Computed values

r2SCAN meta-GGA predicts that the (001) surface of MgP4 (P21/c) (ending in half a plane of Mg over P) has a Δz of surface Mg (positive away from the slab center) of -0.83 Å.
r2SCAN meta-GGA predicts that the (100) surface of TmPtSi (Pnma) (ending in half a plane of Tm over Si, Pt, Pt, Si and 2 Tm) has a Δz of surface Tm (positive away from the slab center) of -0.30 Å.
r2SCAN meta-GGA gives the (010) facet of Y2Co3Si5 (C2/c) (outermost layer Si, subsurface Si and Y2Co2) a Δz of surface Si (positive away from the slab center) of -0.54 Å.
r2SCAN meta-GGA gives the (0001) surface of K2SrCr2O8 (R-3m) (ending in K over 3 O) a Δz of surface K (positive away from the slab center) of -0.12 Å.
r2SCAN meta-GGA predicts that the (110) facet of cubic rubidium cadmium trifluoride (outermost layer a half layer of F, subsurface RbCdF) has a Δz of surface F (positive away from the slab center) of -0.51 Å.
r2SCAN meta-GGA gives the (31-2) facet of Ge5TeSe4 (C2/m) (outermost layer Ge5TeSe4, subsurface Ge5TeSe4) a Δz of surface Ge (positive away from the slab center) of -0.07 Å, a Δz of surface Se (positive away from the slab center) of 0.01 Å and a Δz of surface Te (positive away from the slab center) of 0.26 Å.
r2SCAN meta-GGA gives the (111) surface of L12 TaIr3 (Pm-3m) (ending in TaIr3 over TaIr3) a Δz of surface Ir (positive away from the slab center) of -0.06 Å and a Δz of surface Ta (positive away from the slab center) of -0.09 Å.
r2SCAN meta-GGA gives the (001) facet of LuCu2Si2 (I4/mmm) (outermost layer a half layer of Lu, subsurface Si) a Δz of surface Lu (positive away from the slab center) of -0.37 Å.
r2SCAN+rVV10 gives the (101) surface of Hg3CdS4 (I-42m) (ending in half a plane of Hg over S, Hg, S and Cd) a Δz of surface Hg (positive away from the slab center) of -1.06 Å.
r2SCAN meta-GGA gives the (100) surface of BaVO3Cl (Pnma) (ending in Ba over O) a Δz of surface Ba (positive away from the slab center) of -0.34 Å.
r2SCAN+rVV10 predicts that the (011) facet of Ca(H2SO4)2(HSO4)2 (P-1) (outermost layer O (out of SO3), subsurface H, SO2 (out of SO3) and O) has a Δz of surface O (positive away from the slab center) of 0.12 Å.
r2SCAN meta-GGA gives the (100) facet of tetragonal perovskite strontium hafnate (outermost layer O, subsurface SrHfO) a Δz of surface O (positive away from the slab center) of -0.17 Å.
r2SCAN meta-GGA predicts that the (001) facet of yttrium tantalate (P21/c) (outermost layer O, subsurface O and YTa) has a Δz of surface O (positive away from the slab center) of -0.21 Å.
r2SCAN meta-GGA predicts that the (10-1) facet of CuMg2V2O8 (P21/c) (outermost layer O, subsurface O and O) has a Δz of surface O (positive away from the slab center) of 0.11 Å.
r2SCAN meta-GGA predicts that the (110) facet of ZrPtSn (F-43m) (outermost layer ZrPtSn, subsurface ZrPtSn) has a Δz of surface Zr (positive away from the slab center) of -0.09 Å, a Δz of surface Pt (positive away from the slab center) of -0.17 Å and a Δz of surface Sn (positive away from the slab center) of 0.20 Å.
r2SCAN meta-GGA gives the (001) surface of Ag3SnP7 (P21/m) (ending in 3 Ag over 3 P) a Δz of surface Ag (positive away from the slab center) of -0.40 Å.